Simulation summary

compound; symmetry; case; method; remark; result
MnFe2PdPt2; P4mm; -; HSE06 hybrid DFT; "not the ground state; doubtful: the cell isn't fully relaxed"; computed band gap 0.00 eV
tetragonal NbMnPt4Al2; P4/mmm, No. 123; -; HSE06 hybrid DFT; not the ground state; computed band gap 0.00 eV
cubic BaSiO3; Pm-3m, No. 221; same cell size and shape as SrSiO3; GAM; doubtful; hole conductivity effective mass (directional harmonic mean) 0.676 m_e
cubic NbCoCu4; F-43m, No. 216; (001)-plane biaxial strain: +3%, cell clamped out of plane; HSE06 hybrid DFT; -; computed band gap 0.00 eV
monoclinic Si; C2/m, No. 12; (010) in-plane biaxial strain of +3.6%; Stillinger-Weber (force field); -; "elastic strain energy 26.96 meV per atom; mean in-plane stress σ∥ (positive = tensile) 5.477 GPa"
tetragonal Mn4CoPd15; P4/mmm, No. 123; -; DFT (PBEsol); -; "density ρ 10.94 g/cm^3; mean nearest-neighbour distance 2.707 Å; a 3.845 Å; lattice parameter c 19.25 Å; avg. NN distance at the Pd site (12 neighbors) 2.720 Å"
VCu3; P63/mmc; -; HSE06 hybrid DFT; not the ground state; "N(E) within ~0.2 eV of EF 0.338 states/eV per atom; near-EF spin polarization 0.69 %; isotropic shear modulus μ (Hill approximation) 42.71 GPa; isotropic Young's modulus in the Voigt–Reuss–Hill (VRH) scheme 113.9 GPa; maximum local spin moment 2.464 Bohr magnetons; total energy with respect to the Fm-3m structure -192.4 meV per atom"
orthorhombic HfZr2Pt4Ge4; Immm, No. 71; at a pressure of 2 GPa; r2SCAN meta-GGA; -; "longest center-to-vertex distance in the Zr coordination polyhedron 3.249 Å; ΔV/V0 -1.081 %"
VNi2Si; P21/m; -; BEEF-vdW; doubtful: it includes the strain energy of another functional's geometry; heat of formation -0.38 eV/atom
monoclinic Ca3WO6; P21/c, No. 14; uniaxial ε_[100] = +2.4%, ε⊥ = 0; r2SCAN meta-GGA; -; "median optical transition energy E_med 8.213 eV; elastic strain energy 4.594 meV per atom; uniaxial stress (+ tensile, − compressive) 5.074 GPa"
Pb2ZrO2Se2; I4/mmm; +3% uniaxial strain along [110], other dimensions held; SOGGA; -; "hole conductivity effective mass (directional harmonic mean) 0.270 m_e; elastic strain energy 11.92 meV per atom; uniaxial stress (+ tensile, − compressive) 6.415 GPa"
Nb3W4Mo; I4/mmm; at 2.5 GPa; SOGGA; -; N(E) within ~0.4 eV of EF 0.506 states/eV per atom